Computed values

Crystal; Space group; Functional; Mean Bader effective charge QB of Ba [e]; Mean Bader effective charge QB of Yb [e]; Mean Bader effective charge QB of C [e]; Mean Bader effective charge QB of N [e]; Mean Bader effective charge QB of Cl [e]
BaYbCN2Cl2; #8; r2SCAN meta-GGA; 1.59; 1.65; 1.70; -1.65; -0.82